Computed values

With r2SCAN with HSE06 band edges, we obtain for CdTe(110) covered by Pt3In (remark: this method failed its lab check) an electron barrier of 0.28 eV and a hole barrier of 0.96 eV. With r2SCAN+rVV10, we obtain for the GaS(0001) (P63/mmc)/CaZn2As2(0001) (P-3m1) interface a work of separation of 0.28 J/m², a shortest distance across of 2.96 Å and an interface dipole of -0.35 eV.